Computed values

We ran DFT-r2SCAN on La6YIn2 in C2/m, #12 and found that its bulk modulus B_0 is 34 GPa.
When PtTe2 in Cmcm is calculated with r²SCAN+rVV10, the ε_1 at 633 nm is -6.5 and the imaginary part of the dielectric constant at a wavelength of 633 nm is 22.